Calculated properties

| Crystal | Space group | Case | Functional | Remark | Result |
|---|---|---|---|---|---|
| Rb2LiCrI6 | P-3m1 | - | DFT-LDA | doubtful | electron effective mass 0.78 m_e |
| Ge2La2OY2 | I4/mmm, #139 | (100) face, film 6.8 angstroms in thickness | hybrid DFT (HSE06) | - | calculated band gap 0.00 eV |